Computed values

Nb2FeCa3O9 (space group P-3m1), pressurized to 12 GPa; GGA-PBEsol (remark: doubtful: the cells may be in different spin or electronic states, so their differences needn't come from the stated change); lattice parameter along the a axis: 5.363 Å; lattice parameter c: 6.593 Å; density: 5.115 g/cm3; nearest-neighbor distance averaged over all atoms: 2.037 Å; d_min(Fe–first shell): 1.830 Å; distance from Fe to its farthest first-shell neighbor: 1.830 Å
MnTi2Se3S3 (space group Cm); rVV10; lattice parameter along the a axis: 13.26 Å; b: 3.480 Å; lattice parameter c: 8.437 Å; density: 4.330 g/cm3; nearest-neighbor distance averaged over all atoms: 2.437 Å; lattice angle β of the conventional cell: 107.6 deg